Calculated properties

the reaction CHNC* → CH* + CN* on Ru(0001) | harmonic transition-state theory on RPBE//rev-vdW-DF2 | base-10 logarithm of the forward reaction rate constant in s⁻¹ at 200 °C: 8.4 | base-10 logarithm of the forward reaction rate constant in s⁻¹ at 300 °C: 9.3 | base-10 logarithm of the forward reaction rate constant in s⁻¹ at 400 °C: 9.9 | log10(k_rev/s⁻¹) at 300 °C, per site at unit coverages: 0.2
the reaction Al(CH3)2Br* → Al(CH3)2* + Br* on Mo(111) | harmonic transition-state theory on rev-vdW-DF2 (remark: this method missed its lab check on barriers) | base-10 logarithm of the forward reaction rate constant in s⁻¹ at 200 °C: 10.3 | base-10 logarithm of the forward reaction rate constant in s⁻¹ at 300 °C: 10.6 | base-10 logarithm of the forward reaction rate constant in s⁻¹ at 400 °C: 10.9 | log10(k_rev/s⁻¹) at 300 °C, per site at unit coverages: 8.1 | log10 of the fraction of gas-phase collisions with the surface that lead to reaction at 300 °C: 0.0
the reaction SiH2OCH(CH3)2* → SiHOCH(CH3)2* + H* on Si-terminated C54-TiSi2(111) | harmonic transition-state theory on rev-vdW-DF2 (remark: this method missed its lab check on barriers) | base-10 logarithm of the forward reaction rate constant in s⁻¹ at 200 °C: 9.2 | base-10 logarithm of the forward reaction rate constant in s⁻¹ at 300 °C: 9.8 | base-10 logarithm of the forward reaction rate constant in s⁻¹ at 400 °C: 10.3 | log10(k_rev/s⁻¹) at 300 °C, per site at unit coverages: 8.8
the reaction NCCN* → CCN* + N* on Rh(111) | harmonic transition-state theory on rev-vdW-DF2 (remark: this method missed its lab check on barriers) | base-10 logarithm of the forward reaction rate constant in s⁻¹ at 200 °C: 5.5 | base-10 logarithm of the forward reaction rate constant in s⁻¹ at 300 °C: 6.8 | base-10 logarithm of the forward reaction rate constant in s⁻¹ at 400 °C: 7.7 | log10(k_rev/s⁻¹) at 300 °C, per site at unit coverages: -2.0
breakup of surface-bound CHC into adsorbed CH and a C adatom on the ruthenium/silicon-terminated (110) face of RuSi with the CsCl crystal structure | harmonic transition-state theory on rev-vdW-DF2 (remark: this method missed its lab check on barriers; a much lower path may exist) | base-10 logarithm of the forward reaction rate constant in s⁻¹ at 200 °C: -3.0 | base-10 logarithm of the forward reaction rate constant in s⁻¹ at 300 °C: -0.3 | base-10 logarithm of the forward reaction rate constant in s⁻¹ at 400 °C: 1.6 | log10(k_rev/s⁻¹) at 300 °C, per site at unit coverages: 4.2
elementary reaction Ta(NH2)Cl5* + H* → Ta(NH2)Cl4* + HCl* on ε-TaN(10-11) with N termination | harmonic transition-state theory on r2SCAN+rVV10//rev-vdW-DF2 (remark: the same calculation in rev-vdW-DF2 missed its lab check on barriers; only an estimate, as no saddle converged; a reactant or product has no intact minimum) | log10 of the forward rate constant in s⁻¹ at 200 °C, per site at unit coverages: -25.7 | log10 of the forward rate constant in s⁻¹ at 300 °C, per site at unit coverages: -18.8 | log10 of the forward rate constant in s⁻¹ at 400 °C, per site at unit coverages: -14.0
the reaction Co(tmeda)Cl* → Co(tmeda)* + Cl* on Al/Co-terminated CoAl(110), tmeda: tetramethylethylenediamine | harmonic transition-state theory on RPBE//rev-vdW-DF2 (remark: may include the slab's own magnetism; the program warned about an electronic state) | base-10 logarithm of the forward reaction rate constant in s⁻¹ at 200 °C: 12.8 | base-10 logarithm of the forward reaction rate constant in s⁻¹ at 300 °C: 12.8 | base-10 logarithm of the forward reaction rate constant in s⁻¹ at 400 °C: 12.8 | log10(k_rev/s⁻¹) at 300 °C, per site at unit coverages: 5.6
reaction Mo(CH3C(CH2)(CH3)N)* → Mo* + CH3C(CH2)(CH3)N* on Si-terminated tetragonal MoSi2(112) | harmonic transition-state theory on rev-vdW-DF2 (remark: this method missed its lab check on barriers; no saddle, and the path may rise further) | base-10 logarithm of the forward reaction rate constant in s⁻¹ at 200 °C: 2.9 | base-10 logarithm of the forward reaction rate constant in s⁻¹ at 300 °C: 4.5 | base-10 logarithm of the forward reaction rate constant in s⁻¹ at 400 °C: 5.7
the reaction SiClCH3* → CH3* + SiCl* on Ni/Si-terminated NiSi(111) | harmonic transition-state theory on rev-vdW-DF2 (remark: this method missed its lab check on barriers) | base-10 logarithm of the forward reaction rate constant in s⁻¹ at 200 °C: 1.4 | base-10 logarithm of the forward reaction rate constant in s⁻¹ at 300 °C: 3.3 | base-10 logarithm of the forward reaction rate constant in s⁻¹ at 400 °C: 4.6 | log10(k_rev/s⁻¹) at 300 °C, per site at unit coverages: -3.5
dissociation of adsorbed SiCl3OH into SiCl2OH* and Cl* on Si-terminated Mo3Si(110) | harmonic transition-state theory on r2SCAN+rVV10//rev-vdW-DF2 (remark: the same calculation in rev-vdW-DF2 missed its lab check on barriers; DFT didn't follow the whole path) | base-10 logarithm of the forward reaction rate constant in s⁻¹ at 200 °C: 9.0 | base-10 logarithm of the forward reaction rate constant in s⁻¹ at 300 °C: 9.5 | base-10 logarithm of the forward reaction rate constant in s⁻¹ at 400 °C: 9.9 | log10(k_rev/s⁻¹) at 300 °C, per site at unit coverages: 3.2 | log10 of the fraction of gas-phase collisions with the surface that lead to reaction at 300 °C: -2.2
the reaction Al(CH3)3* → Al(CH3)2* + CH3* on Al-terminated θ-CuAl2(001) precovered with 15.7 Al per nm², 1.46 nm² cell | harmonic transition-state theory on RPBE//rev-vdW-DF2 (remark: the surface itself rearranges; an adsorbed state may be short-lived) | base-10 logarithm of the forward reaction rate constant in s⁻¹ at 200 °C: 13.0 | base-10 logarithm of the forward reaction rate constant in s⁻¹ at 300 °C: 13.1 | base-10 logarithm of the forward reaction rate constant in s⁻¹ at 400 °C: 13.1
loss of one H atom from adsorbed COH to the surface, forming CO* and H*, on Si-terminated WSi2(112) in the tetragonal phase | harmonic transition-state theory on RPBE//rev-vdW-DF2 | base-10 logarithm of the forward reaction rate constant in s⁻¹ at 200 °C: 6.9 | base-10 logarithm of the forward reaction rate constant in s⁻¹ at 300 °C: 7.9 | base-10 logarithm of the forward reaction rate constant in s⁻¹ at 400 °C: 8.7